{"compound": "Co2InAlO6", "space_group": "P21/c, monoclinic", "method": "r2SCAN+U", "crystallographic density D_x [g cm⁻³]": 6.29, "decomposition energy ΔE_d (compound minus competing phases) [meV/atom]": 69}
{"compound": "Sr2AgF7", "space_group": "P21, monoclinic", "method": "DFT (r2SCAN)", "crystallographic density D_x [g cm⁻³]": 4.78, "decomposition energy ΔE_d (compound minus competing phases) [meV/atom]": 14, "cohesive energy per atom [eV atom⁻¹]": 4.28}
{"compound": "copper(II) metaborate", "space_group": "R-3, rhombohedral", "method": "r2SCAN+U", "crystallographic density D_x [g cm⁻³]": 4.26, "decomposition energy ΔE_d (compound minus competing phases) [meV/atom]": 155, "lab value": "CuB2O4 (I-42d): density = 3.859 g/cm³ (298 K)"}
{"compound": "L21 Rh2MnGe", "method": "r2SCAN+rVV10", "crystallographic density D_x [g cm⁻³]": 10.15, "decomposition energy ΔE_d (compound minus competing phases) [meV/atom]": -20, "cohesive energy per atom [eV atom⁻¹]": 5.38, "density of states at the Fermi energy [per eV per atom]": 0.28}